At the HSEsol level, the rhombohedral CsClF6 (11-20) surface [R-3] (7.9 Å thick) shows an E_vac − E_VBM of 8.77 eV.

According to HSE03, AgZnIn [P3m1] has a DOS within ~0.4 eV of E_F of 0.317 states/eV per atom.

According to GGA-PBEsol, Bi substituting for Sb in BaLaSb [I4/mmm] (1 in 10) has an energy of substitution of 0.34 eV.

At the r²SCAN level, a neutral vacant oxygen site in trigonal MnPbTeO6 [P312] (supercell of 27 atoms) (remark: not the ground state) shows a M_tot per cell of 9 μB and a max. atomic spin moment m_s of 2.660 μB.

At the r2SCAN+D3(BJ) level, triclinic Pd3Nb6S16Br2 [P1] (distant pair) (remark: doubtful: the reference from which the result counts may be unsound) shows a defect pairing energy (negative when pairing is favourable) of -0.224 eV.

According to r2SCAN+D3(BJ), a two-dimensional crystal of monoclinic InGeS3 [C2/m] (number of layers: 2) has an E_vac − E_VBM of 5.86 eV.

At the MACE-MPA-0 (machine-learned potential) level, a neutral S-on-Se antisite in Ta2ReS5Se [Cm] (36-atom cell, from the pure elements) (remark: doubtful: it includes the strain energy of another functional's geometry) shows a formation energy E_f of -0.41 eV.

At the r²SCAN level, tantalum on the iron site in cubic Fe3Ge [Pm-3m] (substitution level 1/24) shows a unit-cell edge length a of 3.688 Å, a mean dopant-site bond length (CN = 12) of 2.673 Å and a volume change per atom of 1.767 %.

According to LDA, a neutral vacant cadmium site (site 4 of 5) in monoclinic Cd5ZnS6 [Pm] (pure-element reservoirs, 24-atom supercell) (remark: doubtful: it includes the strain energy of another functional's geometry) has a formation energy E_f of 4.21 eV.

According to optB88-vdW, trigonal Ca3YAl8 [P3m1] has a DOS within ~0.4 eV of E_F of 0.534 states/eV per atom.

At the PBEsol+DMFT level, MnSn [P6/mmm] shows a largest lasting magnetic moment of any d shell in the paramagnetic regime of 2.551 μB and a largest instantaneous d-shell moment m_inst of 2.985 μB.

According to r²SCAN, the rhombohedral IrCo2Pt (11-20) surface [R-3m] (7.9 Å thick) has a magnetic moment of 1.28 μB/atom.

At the MACE-MPA-0 (machine-learned potential) level, the orthorhombic Cd4ZnSe2Te3 (010) surface [Imm2] (8.8 Å thick) shows a surface formation energy of 0.20 J/m².

At the HSE12+SOC level, the monoclinic InAlTe3 (010) surface [P21/c] (12.2 Å thick) shows a theoretical min. direct gap of 1.644 eV.

At the HSE level, the (100) surface of Sr2Pt2Pd2P3 [I-4m2] (8.3 Å film) shows a theoretical energy band gap of 0.00 eV.

At the r²SCAN level, trigonal Au7Ag2 [P-31m] shows a unit-cell edge length a of 5.026 Å and a unit-cell edge length c of 7.176 Å.

According to r²SCAN, the (10-11) surface of Pt3Pd2Zn4 [P-3m1] (10.1 Å film) has an average distance from each atom to its closest neighbor of 2.535 Å, a vertical distance between the film's topmost and bottommost nuclei of 9.077 Å and a closest atom–atom distance of 2.467 Å.

At the r²SCAN level, orthorhombic FeNiGa6 [Pmn21] shows a DOS within ~0.4 eV of E_F of 0.318 states/eV per atom.

At the HSE level, a neutral vacant phosphorus site (site 2 of 6) in rhombohedral In6AlP6As [R3m] (supercell of 42 atoms) (remark: doubtful) shows a M_tot per cell of 1 μB.

According to GGA-PBEsol, monoclinic Co2PdNi3 [C2/m] has a theoretical energy band gap of 0.00 eV.

At the r²SCAN level, a neutral Pd vacancy (site 1 of 5) in La3TiPd12 [P4/mmm] (32-atom cell) shows a DOS within ~0.4 eV of E_F of 0.266 states/eV per atom.

According to GGA-PBEsol, rhombohedral LaPd3RhHg [R3m] has a DOS within ~0.4 eV of E_F of 0.753 states/eV per atom and an energy of mixing ΔE_mix (reference states: LaPd4Hg and LaRh4Hg, both in space group F-43m) of 27.00 meV atom⁻¹.

According to PET-OMat-S (machine-learned potential), germanium on the indium site (site 2 of 7) in rhombohedral In7P6As [R3m] (substitution level 1/21) has an energy of substitution of 0.76 eV.

According to r²SCAN, the orthorhombic Pt3Sb2 (010) surface [Ibam] (11.0 Å thick) has a work function of 4.77 eV.

According to r2SCAN+D3(BJ), monoclinic KSnFBr2 [P21/m] has a ΔE_f of -1.92 eV/atom.

According to r2SCAN+SOC, the Heusler MgPd2Sb (110) surface (6.8 Å thick) has a work function of 4.45 eV.

At the HSE level, chlorine on the bromine site in a sheet of ZrS2Br2 (6.25% Cl substitution) (remark: doubtful: the result may have an error that comes from the set-up or the analysis) shows an E_vac − E_VBM of 6.83 eV.

At the MS-B86bl level, zinc on the gallium site (site 2 of 3) in orthorhombic La2IrPt3Ga4 [C222] (substitution level 1/12) shows a DOS within ~0.4 eV of E_F of 0.554 states/eV per atom.

At the GGA-PBEsol level, a neutral vacant sulfur site (site 1 of 3) in a sheet of PtNb2S6 (pure-element reservoirs, 27-atom supercell) shows a formation energy E_f of 2.58 eV.

According to SevenNet-l3i5 (machine-learned potential), indium on the magnesium site (site 2 of 2) in orthorhombic Mg3Zn4O7 [Imm2] (substitution level 1/6) has an energy of substitution of 3.08 eV.

According to mBEEF, germanium on the arsenic site (site 3 of 4) in rhombohedral In3GaP2As2 [R3m] (substitution level 1/12) (remark: doubtful: it includes the strain energy of another functional's geometry) has an energy of substitution of 1.50 eV.

According to r2SCAN+D3(BJ)-ATM, a neutral vacant copper site (site 5 of 6) in monoclinic Ag5Cu6Al [Cm] (pure-element reservoirs, 36-atom supercell) has a formation energy E_f of 0.83 eV.